Calculated properties

At the r2SCAN+rVV10 level, Rb₂HfBr₆ [P-3m1] shows a net moment of 0.0 μB per atom.
At the r2SCAN+rVV10 level, HgGeTe₅ [I-4] shows a net moment of 0.0 μB per atom.
At the DFT-r2SCAN level, ScRu₂NbTe₂ [P-4m2] shows a net moment of 0.0 μB per atom.
At the DFT-r2SCAN level, RhIrAl2 [P4/mmm] shows a net moment of 0.0 μB per atom.
At the DFT-PBE level, MgPd₂Sn [Fm-3m] shows a net moment of 0.0 μB per atom.
At the DFT-r2SCAN level, Th3Si3BH2 [P-62m] shows a net moment of 0.0 μB per atom.
According to DFT-r2SCAN, MgPd₃H [Pm-3m] has a net moment of 0.0 μB per atom.
According to DFT-r2SCAN, Sc₂V₃Si₄ [P4₁2₁2] has a net moment of 0.0 μB per atom.
According to rev-vdW-DF2, ordered K₀.₅Na₀.₅H [Fd-3m] has a net moment of 0.0 μB per atom.
According to r2SCAN+rVV10, Rb₂PtH₃Br₃ [P31m] has a net moment of 0.0 μB per atom.
At the r2SCAN+rVV10 level, Tl₂CdInTe₅ [Imm2] shows a net moment of 0.0 μB per atom.
According to DFT-HSE06, tetragonal perovskite BaTiO₃ has a net moment of 0.0 μB per atom.